We ran DFT-r2SCAN on NiRu2Al3 [P-3m1] and found that its spin polarisation of the current, negative for the minority spin is 0.00 %, its lowest plasma frequency of any direction is 4.71 eV, its highest plasma frequency of any direction is 5.37 eV, its resistivity times mean free path is 14.8 10⁻¹⁶ Ω m², its resistivity times mean free path, along the best axis is 13.7 10⁻¹⁶ Ω m² and its resistivity times mean free path, along the worst axis is 17.5 10⁻¹⁶ Ω m².

When HfCoGe [Pnma] is calculated with DFT-r2SCAN, the spin polarisation of the current, negative for the minority spin is 47 %, the lowest plasma frequency of any direction is 1.64 eV, the highest plasma frequency of any direction is 1.95 eV, the resistivity times mean free path is 36.9 10⁻¹⁶ Ω m², the resistivity times mean free path, along the best axis is 32.1 10⁻¹⁶ Ω m² and the resistivity times mean free path, along the worst axis is 41.5 10⁻¹⁶ Ω m².

We ran DFT-r2SCAN on Os2Al3 [I4/mmm, #139] and found that its spin polarisation of the current, negative for the minority spin is 0.00 %, its lowest plasma frequency of any direction is 2.54 eV, its highest plasma frequency of any direction is 5.15 eV, its resistivity times mean free path is 16.0 10⁻¹⁶ Ω m², its resistivity times mean free path, along the best axis is 12.3 10⁻¹⁶ Ω m² and its resistivity times mean free path, along the worst axis is 40.7 10⁻¹⁶ Ω m².

When B2 RuAl [Pm-3m] is calculated with DFT-r2SCAN, the spin polarisation of the current, negative for the minority spin is 0.00 %, the lowest plasma frequency of any direction is 8.03 eV, the highest plasma frequency of any direction is 8.03 eV, the resistivity times mean free path is 5.6 10⁻¹⁶ Ω m², the resistivity times mean free path, along the best axis is 5.6 10⁻¹⁶ Ω m² and the resistivity times mean free path, along the worst axis is 5.6 10⁻¹⁶ Ω m².

When B2 HfCo is calculated with DFT-r2SCAN, the spin polarisation of the current, negative for the minority spin is 65 %, the lowest plasma frequency of any direction is 4.70 eV, the highest plasma frequency of any direction is 4.70 eV, the resistivity times mean free path is 13.6 10⁻¹⁶ Ω m², the resistivity times mean free path, along the best axis is 13.6 10⁻¹⁶ Ω m² and the resistivity times mean free path, along the worst axis is 13.6 10⁻¹⁶ Ω m².

When Cu3Au-type TaIr3 is calculated with DFT-r2SCAN, the spin polarisation of the current, negative for the minority spin is 0.00 %, the lowest plasma frequency of any direction is 5.45 eV, the highest plasma frequency of any direction is 5.45 eV, the resistivity times mean free path is 13.7 10⁻¹⁶ Ω m², the resistivity times mean free path, along the best axis is 13.7 10⁻¹⁶ Ω m² and the resistivity times mean free path, along the worst axis is 13.7 10⁻¹⁶ Ω m².

When Ta2NiAl3 [P63/mmc] is calculated with DFT-r2SCAN, the spin polarisation of the current, negative for the minority spin is 0.00 %, the lowest plasma frequency of any direction is 2.32 eV, the highest plasma frequency of any direction is 4.11 eV, the resistivity times mean free path is 23.4 10⁻¹⁶ Ω m², the resistivity times mean free path, along the best axis is 13.2 10⁻¹⁶ Ω m² and the resistivity times mean free path, along the worst axis is 37.8 10⁻¹⁶ Ω m².

We ran DFT-r2SCAN on Co6AlGe [P4/mmm, #123] and found that its spin polarisation of the current, negative for the minority spin is 91 %, its lowest plasma frequency of any direction is 5.65 eV, its highest plasma frequency of any direction is 6.01 eV, its resistivity times mean free path is 11.4 10⁻¹⁶ Ω m², its resistivity times mean free path, along the best axis is 11.2 10⁻¹⁶ Ω m² and its resistivity times mean free path, along the worst axis is 11.9 10⁻¹⁶ Ω m².

We ran DFT-r2SCAN on YRuSi [P4/nmm] and found that its spin polarisation of the current, negative for the minority spin is 0.00 %, its lowest plasma frequency of any direction is 3.45 eV, its highest plasma frequency of any direction is 3.46 eV, its resistivity times mean free path is 16.4 10⁻¹⁶ Ω m², its resistivity times mean free path, along the best axis is 16.1 10⁻¹⁶ Ω m² and its resistivity times mean free path, along the worst axis is 17.0 10⁻¹⁶ Ω m².

When Ta2FeOsAl2 [C2/m, #12] is calculated with DFT-r2SCAN, the spin polarisation of the current, negative for the minority spin is 17 %, the lowest plasma frequency of any direction is 3.38 eV, the highest plasma frequency of any direction is 4.35 eV, the resistivity times mean free path is 13.8 10⁻¹⁶ Ω m², the resistivity times mean free path, along the best axis is 11.1 10⁻¹⁶ Ω m² and the resistivity times mean free path, along the worst axis is 16.4 10⁻¹⁶ Ω m².

We ran DFT-r2SCAN on ordered Hf0.5Ti0.5Al [I4/mmm, #139] and found that its spin polarisation of the current, negative for the minority spin is 0.00 %, its lowest plasma frequency of any direction is 4.10 eV, its highest plasma frequency of any direction is 4.19 eV, its resistivity times mean free path is 12.8 10⁻¹⁶ Ω m², its resistivity times mean free path, along the best axis is 12.7 10⁻¹⁶ Ω m² and its resistivity times mean free path, along the worst axis is 12.9 10⁻¹⁶ Ω m².

We ran DFT-r2SCAN on Zr5TaNi6 [Amm2] and found that its spin polarisation of the current, negative for the minority spin is 0.00 %, its lowest plasma frequency of any direction is 2.58 eV, its highest plasma frequency of any direction is 3.12 eV, its resistivity times mean free path is 19.9 10⁻¹⁶ Ω m², its resistivity times mean free path, along the best axis is 16.2 10⁻¹⁶ Ω m² and its resistivity times mean free path, along the worst axis is 25.6 10⁻¹⁶ Ω m².

When ScHfCuAl3 [P-3m1, #164] is calculated with DFT-r2SCAN, the spin polarisation of the current, negative for the minority spin is 0.00 %, the lowest plasma frequency of any direction is 2.19 eV, the highest plasma frequency of any direction is 2.73 eV, the resistivity times mean free path is 24.9 10⁻¹⁶ Ω m², the resistivity times mean free path, along the best axis is 21.6 10⁻¹⁶ Ω m² and the resistivity times mean free path, along the worst axis is 35.8 10⁻¹⁶ Ω m².

When HfTa3Ni2 [Fmm2] is calculated with DFT-r2SCAN, the spin polarisation of the current, negative for the minority spin is 0.00 %, the lowest plasma frequency of any direction is 3.22 eV, the highest plasma frequency of any direction is 3.69 eV, the resistivity times mean free path is 11.5 10⁻¹⁶ Ω m², the resistivity times mean free path, along the best axis is 10.4 10⁻¹⁶ Ω m² and the resistivity times mean free path, along the worst axis is 13.5 10⁻¹⁶ Ω m².

When CsCl-type RuSi [Pm-3m, #221] is calculated with DFT-r2SCAN, the spin polarisation of the current, negative for the minority spin is 0.00 %, the lowest plasma frequency of any direction is 5.69 eV, the highest plasma frequency of any direction is 5.69 eV, the resistivity times mean free path is 18.1 10⁻¹⁶ Ω m², the resistivity times mean free path, along the best axis is 18.1 10⁻¹⁶ Ω m² and the resistivity times mean free path, along the worst axis is 18.1 10⁻¹⁶ Ω m².

We ran DFT-r2SCAN on cubic Laves phase LuCo2 [Fd-3m] and found that its spin polarisation of the current, negative for the minority spin is 43 %, its lowest plasma frequency of any direction is 3.47 eV, its highest plasma frequency of any direction is 3.47 eV, its resistivity times mean free path is 13.2 10⁻¹⁶ Ω m², its resistivity times mean free path, along the best axis is 13.2 10⁻¹⁶ Ω m² and its resistivity times mean free path, along the worst axis is 13.2 10⁻¹⁶ Ω m².

When ScTi3Ni12 [P-6m2, #187] is calculated with DFT-r2SCAN, the spin polarisation of the current, negative for the minority spin is 0.00 %, the lowest plasma frequency of any direction is 1.90 eV, the highest plasma frequency of any direction is 2.34 eV, the resistivity times mean free path is 25.5 10⁻¹⁶ Ω m², the resistivity times mean free path, along the best axis is 23.7 10⁻¹⁶ Ω m² and the resistivity times mean free path, along the worst axis is 29.9 10⁻¹⁶ Ω m².

When LaNiSi [P213] is calculated with DFT-r2SCAN, the spin polarisation of the current, negative for the minority spin is 0.00 %, the lowest plasma frequency of any direction is 2.15 eV, the highest plasma frequency of any direction is 2.15 eV, the resistivity times mean free path is 23.6 10⁻¹⁶ Ω m², the resistivity times mean free path, along the best axis is 23.6 10⁻¹⁶ Ω m² and the resistivity times mean free path, along the worst axis is 23.6 10⁻¹⁶ Ω m².

We ran DFT-r2SCAN on Sc2Ir3Al9 [C2/c] and found that its spin polarisation of the current, negative for the minority spin is 0.00 %, its lowest plasma frequency of any direction is 2.24 eV, its highest plasma frequency of any direction is 3.81 eV, its resistivity times mean free path is 21.9 10⁻¹⁶ Ω m², its resistivity times mean free path, along the best axis is 17.3 10⁻¹⁶ Ω m² and its resistivity times mean free path, along the worst axis is 41.4 10⁻¹⁶ Ω m².

We ran DFT-r2SCAN on orthorhombic Ni2Si and found that its spin polarisation of the current, negative for the minority spin is 0.00 %, its lowest plasma frequency of any direction is 4.22 eV, its highest plasma frequency of any direction is 4.54 eV, its resistivity times mean free path is 11.6 10⁻¹⁶ Ω m², its resistivity times mean free path, along the best axis is 10.7 10⁻¹⁶ Ω m² and its resistivity times mean free path, along the worst axis is 12.7 10⁻¹⁶ Ω m².